[PET-MAD-S 1.6 (machine-learned potential)] SnGe11 (space group P3m1): single-crystal elastic constant C44 = 28.69 GPa
[MACE-MPA-0 (machine-learned potential)] N-melilite (Y2Si3N4O3): single-crystal elastic constant C44 = 75.96 GPa, Voigt-Reuss-Hill Poisson ratio ν_VRH = 0.266, longitudinal sound speed in the polycrystalline material = 8.305 km/s, speed of sound (shear waves, polycrystal) = 4.691 km/s, Debye temperature derived from elastic moduli = 678.7 K
[SevenNet-l3i5 (machine-learned potential)] PtPb2 (space group P31m, No. 157): single-crystal elastic constant C44 = 8.01 GPa, highest zone-center phonon frequency of the computed cell = 126.9 cm-1, Voigt-Reuss-Hill Poisson ratio ν_VRH = 0.352, longitudinal sound speed in the polycrystalline material = 1.728 km/s, speed of sound (shear waves, polycrystal) = 0.826 km/s, Debye temperature derived from elastic moduli = 91.95 K
[rigid-ion Morse (force field)] Mg3Co5O8 (space group P3m1, No. 156) (remark: not the ground state): single-crystal elastic constant C44 = 39.92 GPa, Voigt-Reuss-Hill Poisson ratio ν_VRH = 0.375, longitudinal sound speed in the polycrystalline material = 6.117 km/s, speed of sound (shear waves, polycrystal) = 2.737 km/s, Debye temperature derived from elastic moduli = 401.3 K